DFT results

Compound & Symmetry & Case & Theory & Remark & Average electron effective mass [m_0] & measured \\
\hline
TlPbI$_3$ & Cmcm & - & GGA-PBEsol & - & 0.32 & - \\
BaSrTi2Sn4O12 & I4mm & +2% biaxial strain in the (001) plane, other dimensions held & GGA-PBEsol & doubtful & 0.78 & - \\
3C-SiC & F$\bar{4}$3m & - & GFN1-xTB (tight binding) & - & 0.43 & electron mass 0.31 m_e (zincblende) \\
C$_2$H$_4$N$_2$Se$_2$ & P2$_1$/c & - & r2SCAN+D3(BJ) & - & 1.10 & - \\
ordered WS$_{0.75}$Se$_{1.25}$ & Pm & (001) biaxial strain, ε = -1.6% & rev-vdW-DF2 & doubtful & 0.45 & - \\
KOsAlH$_6$ & P312 & - & HSE & - & 0.88 & - \\
Pb$_2$B$_2$SiO$_7$ & P$\bar{4}$2$_1$m & at the lattice parameters of Ca$_2$B$_2$SiO$_7$ & GGA-PBEsol & - & 0.34 & - \\
MgZnS2 & P3m1 & - & LDA & - & 0.19 & - \\